First-principles data

Within HSE06 hybrid DFT, Zr4CoNiGe2Si2 (Cm) is found to have a formation enthalpy of -0.88 eV/atom.

MgTcF6 (R-3) (external pressure of 20 GPa) was studied in PET-MAD-S 1.6 (machine-learned potential), where its volume equals 9.6 Å3/atom.

Experimentally, SiO2 (amorphous) has an electron mass of 0.5 m_e (film, tunnelling effective mass, thermally grown thin oxide, Fowler-Nordheim tunnelling). α-cristobalite SiO2 (P41212) was studied in GGA-PBEsol, where its CBM effective mass equals 0.54 mₑ.

HfCr4In3 (P4/mmm) was studied in HSE06 hybrid DFT (remark: doubtful: it relaxed to a cell whose proportions differ from the given one's by over 8%), where its calculated E_gap equals 0.00 eV.